Computed values

| crystal | case | functional | remark | ETS (vs. free gas + empty glass) [eV] | Ea (from the molecule's lowest state next to the bond) [eV] |
|---|---|---|---|---|---|
| porous organosilicate glass (SiCOH) with two methyl groups to three Si (modelled as Si27C18O45H54) | reaction Si-O + CH3OH → Si-OCH3 + H-O of one molecule with one Si-O bond, at one 1.62 Å bond picked as typical, with the attacked Si bonded to 3 O and 1 C, and the leaving O to 2 Si at an angle of 139° to the bond | PBE0-D3(BJ) on r²SCAN+rVV10 geometries | barely checked against measurements; the glass is a bond-switching model; probably about 0.2 eV too low, to judge by coupled cluster on molecules | 1.56 | 1.97 |
| hydrogenated amorphous silicon carbonitride (SiCN:H) with 21% H (modelled as Si46N32C26H28) | reaction Si-N + H2 → Si-H + H-N of one molecule with one Si-N bond, at one 1.74 Å bond picked as typical, with the attacked Si bonded to 2 N and 2 C, and the leaving N to 3 Si at angles of 90° and 129° to the bond | r²SCAN on r²SCAN+rVV10 geometries | barely checked against measurements; the glass is a bond-switching model; other bonds change too; this glass's gap and easiest reactions may be those of defects; probably about 0.2 eV too low, to judge by coupled cluster on molecules; the highest of 2 saddles; the attacked bond doesn't fully break | 2.53 | 0.86 |